DFT results

With PBEsol, we obtain for BiS3SbSe2Sn2 (Cm, No. 8) a mixing enthalpy with respect to Cm Sn2BiSbSe5 and Cm Sn2BiSbS5 of 3.577 meV atom⁻¹.